Q: What does LC-ωPBE-D3(BJ)/SMD//B3LYP-D4 give for the aqueous oxidation of the Si-Si bond of Si(OH)3-SiH2CH3 (a cluster model of carbon-doped silicon) by HO2⁻ (3 additional explicit water molecules, 1 M etchant, stepwise oxidation) (remark: this method missed its lab check; the change with temperature is unreliable)?
A: The log10 of the Eyring rate per bond in s⁻¹ (80 °C, 1 mol/L of etchant) is 3.4.

Task: estimate the r2SCAN result for a Ga atom (bonded to 4 O; 2.61 Å from the defect) at an O vacancy holding one H (charge -1; as H on metal; the missing O was bonded to 1 In and 2 Ga; nearest metals Ga at 1.7 Å, In at 1.8 Å, Ga at 2.2 Å, Ga at 3.2 Å and Ga at 3.3 Å) in amorphous In-Ga oxide (In:Ga = 1:5) (remark: such values missed their lab check; a learned potential made the glass; metals trap two of the electrons, and in HSE06 such forms are almost never as stable as charge +1; the sign means little, as η is near 1).
Answer: quadrupole coupling C_Q of ⁷¹Ga -11.0 MHz and field-gradient asymmetry η 0.94